2H-MoS<sub>2</sub>, complex formed by the H interstitial and a Mo-site vacancy, 2H polytype, experimental lattice constants, charge state -3 by r²SCAN -> mean Bader charge on 4 S atoms at 4.0 Å from the defect centre -0.63 e, mean Bader charge on 2 Mo atoms at 4.6 Å from the defect centre 1.30 e
zinc-blende ZnS, complex formed by a Zn-site vacancy and Al incorporated on the Zn sublattice, charge -1, atom: S with 3 Zn at 2.26 Å, 2.2 Å from the defect by r²SCAN -> ground-state partial charge on sulfur from Bader analysis -0.89 e, S Bader charge variation ΔQ with respect to the perfect lattice 0.05 e
Co (space group No. 225), interstitial S (S<sub>i</sub>) diffusion, ferromagnetic state, highest-energy saddle for three-dimensional migration, S–Co coordination number 4 by RPBE -> Bader charge on S -0.54 e, S Bader volume 12.4 Å^3, μ(S) 0.02 μ_B, change in total magnetic moment relative to the perfect crystal -4.1 μ_B
2H-WS2 (space group P63/mmc), C on S's site next to Mo on W's site, 2H polytype, at the measured lattice, charge 0 by r²SCAN -> net Bader charge of one sulfur atom located 2.3 Å from the centre of the defect -0.62 e, mean Bader charge on 2 W atoms at 2.4 Å from the defect centre 1.46 e, mean Bader charge on 2 S atoms at 2.6 Å from the defect centre -0.67 e, mean Bader charge on 2 S atoms at 3.2 Å from the defect centre -0.68 e, mean Bader charge on 2 W atoms at 3.3 Å from the defect centre 1.38 e, net Bader charge of one sulfur atom located 3.4 Å from the centre of the defect -0.69 e
clean (100)-oriented TiN surface, S atom (bonded to Ti of the surface) of adsorbed atomic S, at a coverage of 0.86/nm² by r2SCAN on r2SCAN+rVV10 geometries (remark: a bond of the surface opens) -> Bader effective charge of sulfur in the ground state -0.91 e, Bader charge of S with the core hole (hole charge included) -0.62 e, increase in the adsorbate's Bader electron population with the core hole (an overestimate of the charge transfer) 0.71
bare α-Al<sub>2</sub>O<sub>3</sub> (0001) substrate, S atom (bonded to O and Al of the surface) of adsorbed atomic S, at a coverage of 0.73/nm² by r2SCAN on r2SCAN+rVV10 geometries (remark: less sure, as electrons probably drifted into a level that the hole pulls down) -> Bader charge of S with the core hole (hole charge included) 0.06 e, increase in the adsorbate's Bader electron population with the core hole (an overestimate of the charge transfer) 0.64
additional S atom in a-TiSi, in one cell, at the highest saddle of the easiest endless path, with nearby atoms Ti 2.26, Si 2.29, Ti 2.33, Ti 2.39, Ti 2.51, Ti 2.83 Å away by r²SCAN (remark: a learned potential made the glass) -> S Bader charge -1.52 e, est. partial vol. of S 24.4 Å^3, max. host atom displacement (Si moves most) 1.41 angstrom
Ni (space group No. 225), interstitial S (S<sub>i</sub>) diffusion, ferromagnetic state, highest-energy saddle for three-dimensional migration, S–Ni coordination number 6 by RPBE -> Bader charge on S -0.52 e, S Bader volume 12.0 Å^3, μ(S) 0.01 μ_B, change in total magnetic moment relative to the perfect crystal -3.5 μ_B
TiSi (space group No. 62), S interstitial, ground-state configuration, S adjacent to 4 Ti and 4 Si by r²SCAN -> Bader charge on S -1.48 e, S Bader volume 15.4 Å^3